{"compound": "YLuSi2O7", "space_group": "C2", "method": "GGA-PBE", "hole conductivity effective mass (directional harmonic mean) [m₀]": 2.507}
{"compound": "InGa5N6", "space_group": "P3m1", "method": "r²SCAN", "hole conductivity effective mass (directional harmonic mean) [m₀]": 0.602}
{"compound": "θ-Ni2Si", "space_group": "P63/mmc", "method": "LDA", "density of states N(E) averaged over approximately EF ± 0.2 eV [states/eV per atom]": 0.540}
{"compound": "Li2NbBiO6", "space_group": "R3", "system": "R3 configuration, 23% heteroatomic pairs", "method": "MACE-MPA-0+D3(BJ) (machine-learned potential)", "mean atomic volume [A^3/atom]": 12.0}
{"compound": "TiHfCN", "space_group": "Cm", "method": "rev-vdW-DF2", "density of states N(E) averaged over approximately EF ± 0.2 eV [states/eV per atom]": 0.317}
{"compound": "Hf3Nb5C2N6", "space_group": "Amm2", "system": "biaxially strained by +1% in the (001) plane", "method": "GGA-PBE", "density of states N(E) averaged over approximately EF ± 0.4 eV [states/eV per atom]": 0.365, "⟨σ∥⟩ (tension positive) [GPa]": 5.049}
{"compound": "YRu2Si2", "space_group": "I4/mmm", "system": "under 8 GPa", "method": "GGA-PBEsol", "remark": "without LO-TO splitting", "ω_max(Γ) [cm⁻¹]": 441}
{"compound": "CoPt3Si8", "space_group": "R-3m", "method": "PET-OMat-S (machine-learned potential)", "mean atomic volume [A^3/atom]": 15.4}